* O-covered Mo(110) (0.50 ML, threefold sites, 2×1), surface Mo atom (bonded to H, O and 10 Mo; 1.2 Å below the adsorbate-free surface's top heavy atom) beside reacted HexSH (split into C6H13S (on Mo) and H (on Mo)), adsorbate coverage of 0.89 per nm²: PBEsol ΔSCF on r2SCAN+rVV10 geometries (remark: its lab check passed, but had no case like this; other products may be lower) binding energy Eb of the molybdenum 3d5/2 level with respect to the Fermi energy after calibration to one experimental line 228.01 eV, Mo 3d5/2 relative binding energy (substrate line set to zero) 0.11 eV